Simulation summary

Compound & Space group & Case & Theory & Remark & Result \\
\hline
Ca3GeS & Imma & -4.5% uniaxial strain along [010] & r2SCAN & - & calculated minimum direct band gap 0.797 eV \\
ZnIn2O4 & Pnma & +2.4% uniaxial strain along [100], other dimensions held & PBEsol & - & mean nearest-neighbour (NN) spacing 2.016 Å; shortest O–neighbor distance in the first coordination shell 1.857 Å; maximum first-shell O–neighbour separation r_max 2.260 Å \\
Co3NiSi8 & Pmmm & +2% uniaxial strain along [001] & LDA & - & calculated energy band gap 0.00 eV \\
Hf3MoC4 & R-3m & +0.75% biaxial strain in the (0001) plane & PBEsol & - & lattice parameter a 3.228 Å; unit cell dimension c 31.21 Å; crystallographic density Dx 12.02 g/cc; mean nearest-neighbour (NN) spacing 2.263 Å; shortest Hf–neighbor distance in the first coordination shell 2.291 Å; maximum first-shell Hf–neighbour separation r_max 2.295 Å \\
MoFe2Al & Fm-3m & - & LDA & - & cell volume per atom 11.8 Å³ per atom \\
Mg2LaNbO6 & C2/m & - & MACE-MPA-0 (machine-learned potential) & without LO-TO splitting & ω_max(Γ) 743 cm-1 \\
Zn3SeTe2 & P3m1 & - & LDA & doubtful & total (electronic + ionic) dielectric constant 12.1 \\
HfTi4Nb2N7 & R3m & - & MACE-MPA-0 (machine-learned potential) & - & heat of formation -1.55 eV/atom \\
Ba3TiV2O9 & P-3m1 & - & PBE+U & - & calculated band gap on the k-point mesh, which may exceed the true gap (0 if below 0.1 eV) 0.28 eV \\
PdZnPb8 & C222 & +0.8% biaxial strain in the (010) plane & PET-OMAD-S (machine-learned potential) & - & cell volume per atom 27.8 Å³ per atom \\
TaHfCN & Pmm2 & - & PBEsol & - & electronic density of states near the Fermi level (within about 0.2 eV) 0.623 states/eV per atom \\
TaVB2 & R-3m & - & LDA & doubtful: it includes the strain energy of another functional's geometry & heat of formation -0.49 eV/atom \\
hexagonal La2O2S & - & +2.4% biaxial strain in the (10-10) plane, other dimensions held & PBEsol & doubtful & me* 0.96 m0 \\
Ge3Si3N8 & C2 & +3.6% uniaxial strain along [100] & PBE & - & calculated energy band gap 2.47 eV \\
Sr2TiNbO6 & P4/mmm & - & PET-MAD-S 1.6 (machine-learned potential) & - & cell volume per atom 12.6 Å³ per atom \\
InGa3SeS3 & P3m1 & - & r2SCAN+D3(BJ) & - & me* 0.19 m0 \\
K4AgAuSbAs & Cm & -0.75% biaxial strain in the (001) plane & PBEsol & - & hole conductivity effective mass (directional harmonic mean) 1.361 m0; E(ε) − E(0) 0.467 meV atom⁻¹; average in-plane stress (tensile positive) -0.312 GPa \\
CsRbGeI6 & F-43m & - & PBE & without LO-TO splitting & ω_max(Γ) 155 cm-1 \\
Bi2FeAlO6 & R3 & +2% biaxial strain in the (0001) plane & PBEsol0 & not the ground state & calculated energy band gap 3.82 eV \\
LaPbAlTiO6 & P4/nmm & - & LDA & doubtful: it includes the strain energy of another functional's geometry & heat of formation -3.15 eV/atom \\
WMo5N6 & C2/m & +2% uniaxial strain along [010] & PBEsol & - & lattice parameter a 14.63 Å; b-axis lattice constant 2.883 Å; unit cell dimension c 5.636 Å; crystallographic density Dx 10.45 g/cc; mean nearest-neighbour (NN) spacing 2.155 Å; shortest W–neighbor distance in the first coordination shell 2.149 Å \\
Al4As3Sb & Pmm2 & on the lattice of Ga4As3Sb & PET-OMat-S (machine-learned potential) & - & Voigt–Reuss–Hill shear modulus 36.46 GPa; Hill-averaged Young's modulus 90.82 GPa; Poisson's ratio (Hill) 0.245; longitudinal sound velocity vl (polycrystalline) 5.385 km/s; speed of sound (shear waves, polycrystal) 3.127 km/s; elastic Debye temperature θD 351.9 K \\
CdSnO3 & C2/m & - & PBE & - & cell volume per atom 14.5 Å³ per atom \\
NbCr2CN2 & P3m1 & on the lattice of NbW2CN2 & PBEsol & doubtful & electronic density of states near the Fermi level (within about 0.2 eV) 0.466 states/eV per atom \\
Na5InGe2 & P21/m & - & PBE+D3 & doubtful: it includes the strain energy of another functional's geometry & heat of formation -0.11 eV/atom \\
Cu2AlSb & Pmn21 & +3% uniaxial strain along [001], other dimensions held & PET-OMat-S (machine-learned potential) & - & E(ε) − E(0) 7.013 meV atom⁻¹; uniaxial stress (+ tensile, − compressive) 4.194 GPa \\
Ti2Ag & I4/mmm & - & PBE & doubtful: the average over energy may be far from the value at the Fermi level itself, and can even change the other way & electronic density of states near the Fermi level (within about 0.2 eV) 0.776 states/eV per atom \\
Fe3Co3Zn2C2 & P4mm & -2% biaxial strain in the (001) plane & PBEsol & - & cell volume per atom 9.9 Å³ per atom \\
YTaBr7Cl & P1 & -2.4% biaxial strain in the (100) plane & PBE+D3(BJ) & - & lattice parameter a 6.550 Å; unit cell dimension c 7.593 Å; crystallographic density Dx 4.533 g/cc; mean nearest-neighbour (NN) spacing 2.535 Å; shortest Cl–neighbor distance in the first coordination shell 2.409 Å; maximum first-shell Cl–neighbour separation r_max 2.409 Å \\
In4Br7 & R-3m & - & PBEsol & - & calculated energy band gap 1.98 eV \\
GaAlAsSb & Pmm2 & +1% uniaxial strain along [100] & PBE & - & E(ε) − E(0) 0.698 meV atom⁻¹; uniaxial stress (+ tensile, − compressive) 0.878 GPa \\
PdAu & R-3m & +2.25% biaxial strain in the (10-10) plane & PET-MAD-S 1.6 (machine-learned potential) & - & cell volume per atom 16.5 Å³ per atom \\